Calculations on ScCuSrS3 (space group Cmcm) with r²SCAN, on the structure from HSE06, of the electrons alone, at long wavelengths yield a refractive index n (r2SCAN) of 2.608 and a r²SCAN-calculated refractive index anisotropy Δn of 0.290. With r²SCAN, on the structure from HSE06, of the electrons alone, at long wavelengths, we obtain for Ga2GeSe (space group I-42d) a refractive index n (r2SCAN) of 3.536 and a r²SCAN-calculated refractive index anisotropy Δn of 0.102.